Computed values

Calculations on Sn(SO4)F2 (space group P21/c) with DFT (r2SCAN) yield a calculated band gap of 3.50 eV.
With DFT (r2SCAN), we obtain for TaTh2 (space group #140) a calculated band gap of 0.00 eV.
With DD-RSH-CAM, we obtain for alpha-lithium aluminum oxide a calculated band gap of 10.63 eV.
With DFT (r2SCAN), we obtain for W3LiO9F (space group #9) a calculated band gap of 2.75 eV.
With hybrid DFT (HSE06), we obtain for Hg3Y4F18 (space group #217) a calculated band gap of 4.96 eV.
With DFT (r2SCAN), we obtain for Al2TeS4 (space group #124) a calculated band gap of 0.00 eV.
With hybrid DFT (HSE06), we obtain for RbTiO4H3 (space group #148) a calculated band gap of 6.55 eV.
Calculations on pentavanadium octasulfide (space group #12) with DFT (PBEsol) yield a calculated band gap of 0.00 eV.